- La2InGaO6 [R-3]: DFT-LDA (remark: doubtful: the cell and its end members may not have kept one structure) enthalpy of mixing ΔH_mix from the R-3c end members LaGaO3 and LaInO3 10.35 meV/atom